First-principles data

| compound | symmetry | case | theory | remark | result |
|---|---|---|---|---|---|
| HfZrO4 | Pc | interstitial N, polar orthorhombic phase, Hf and Zr in alternate (001) planes, charge -3, on the O site with 2 Zr at 2.04 to 2.16 Å and 1 Hf at 2.13 Å | r2SCAN | such values missed their lab check; metastable, as the same atoms form a lower defect | initial-state O 1s binding-energy shift from the perfect crystal (one atom 3.3 Å from the defect's centre) -0.81 eV; initial-state O 1s binding-energy shift from the perfect crystal (one atom 3.4 Å from the defect's centre, the lower in value of 2 sorts there) -0.52 eV; initial-state O 1s binding-energy shift from the perfect crystal (one atom 3.4 Å from the defect's centre, the higher in value of 2 sorts there) -0.44 eV; initial-state O 1s binding-energy shift from the perfect crystal (one atom 4.1 Å from the defect's centre) -0.60 eV; initial-state O 1s binding-energy shift from the perfect crystal (one atom 4.7 Å from the defect's centre) -0.61 eV |
| m-HfO$_{2}$ | - | Sn–O defect pair (Sn$_{\mathrm{Hf}}$–O$_{\mathrm{i}}$), O site (3 × Hf, 2.04–2.14 Å), q = 0 | r2SCAN | such values missed their lab check | initial-state O 1s binding-energy shift from the perfect crystal (one atom 2.9 Å from the defect's centre) -0.13 eV; initial-state O 1s binding-energy shift from the perfect crystal (one atom 3.3 Å from the defect's centre) 0.30 eV; initial-state O 1s binding-energy shift from the perfect crystal (mean over 3 atoms 3.4 Å from the defect's centre) 0.00 eV; initial-state O 1s binding-energy shift from the perfect crystal (one atom 3.8 Å from the defect's centre) -0.15 eV |
| α-Al$_{2}$O$_{3}$ | R$\bar{3}$c | C–H defect pair (C$_{\mathrm{Al}}$–H$_{\mathrm{i}}$), in the q = 0 charge state | r2SCAN | such values missed their lab check | initial-state O 1s binding-energy shift from the perfect crystal (mean over 3 atoms 1.7 Å from the defect's centre) 1.53 eV; initial-state O 1s binding-energy shift from the perfect crystal (mean over 3 atoms 2.2 Å from the defect's centre) -1.14 eV; initial-state O 1s binding-energy shift from the perfect crystal (mean over 3 atoms 3.4 Å from the defect's centre) 0.08 eV |
| α-quartz SiO$_{2}$ | P3$_{2}$21 | C–Sn defect pair (C$_{\mathrm{Si}}$–Sn$_{\mathrm{Si}}$), in the q = 0 charge state | r2SCAN | such values missed their lab check | initial-state O 1s binding-energy shift from the perfect crystal (one atom 3.0 Å from the defect's centre) -0.02 eV; initial-state Si 2p binding-energy shift from the perfect crystal (one atom 3.2 Å from the defect's centre) 0.32 eV; initial-state Si 2p binding-energy shift from the perfect crystal (one atom 3.5 Å from the defect's centre) 0.28 eV; initial-state Si 2p binding-energy shift from the perfect crystal (one atom 3.7 Å from the defect's centre) -0.19 eV; initial-state Si 2p binding-energy shift from the perfect crystal (one atom 3.8 Å from the defect's centre) 0.18 eV; initial-state Si 2p binding-energy shift from the perfect crystal (one atom 4.0 Å from the defect's centre) -0.13 eV |
| monoclinic ZrO2 | P21/c | interstitial O next to interstitial O, charge -2 | r2SCAN | such values missed their lab check | initial-state O 1s binding-energy shift from the perfect crystal (one atom 3.0 Å from the defect's centre, the lower in value of 2 sorts there) -0.57 eV; initial-state O 1s binding-energy shift from the perfect crystal (one atom 3.0 Å from the defect's centre, the higher in value of 2 sorts there) -0.49 eV; initial-state O 1s binding-energy shift from the perfect crystal (one atom 3.1 Å from the defect's centre) -0.20 eV; initial-state O 1s binding-energy shift from the perfect crystal (one atom 3.4 Å from the defect's centre) -0.26 eV; initial-state O 1s binding-energy shift from the perfect crystal (one atom 3.5 Å from the defect's centre) -0.31 eV |
| InGaZnO$_{4}$ (indium gallium zinc oxide) | P2/m | antisite Ga on the In sublattice, q = 0 defect on the In lattice site with d(In–O) = 2.17–2.23 Å (×6), Ga/Zn row-ordered model | r2SCAN | such values missed their lab check | initial-state O 1s binding-energy shift from the perfect crystal (mean over 4 atoms 2.0 Å from the defect's centre) 0.02 eV; initial-state O 1s binding-energy shift from the perfect crystal (mean over 2 atoms 2.1 Å from the defect's centre) -0.03 eV; initial-state O 1s binding-energy shift from the perfect crystal (mean over 2 atoms 3.4 Å from the defect's centre) 0.01 eV; initial-state O 1s binding-energy shift from the perfect crystal (one atom 4.0 Å from the defect's centre) 0.04 eV |